With vdW-DF-cx, we obtain for hexagonal diamond Si (P63/mmc, #194) a relative energy (diamond lattice taken as zero) of 12.74 meV atom⁻¹.